Simulation summary

According to r2SCAN with semicore states, an O atom (bonded to 2 In and 1 Ga at 1.80 to 2.10 Å) in amorphous InGaZnO4 (defect-free, quenched sample 5) (remark: such values missed their lab check; a learned potential made the glass) has a ¹⁷O quadrupolar coupling constant C_Q of 5.18 MHz.
According to LC-ωPBE-D3(BJ)/SMD//B3LYP-D4, Si–H bond scission by OH⁻(aq) in the SiGe model cluster Si(GeH3)2(OH)–H (associative attack at 1 molar etchant, with 3 more water molecules included explicitly) (remark: this method missed its lab check) has a largest free energy barrier at 25 °C measured from the reactants or any preceding minimum of 62.5 kJ mol⁻¹ and a log10 of the Eyring rate constant per bond (s⁻¹) at 25 °C and 1 M etchant of 1.8.